DFT results

| Compound | Symmetry | Method | Calculated band gap [eV] |
|---|---|---|---|
| KRbGa2F6 | P1, No. 1 | vdW-DF2 | 4.5 |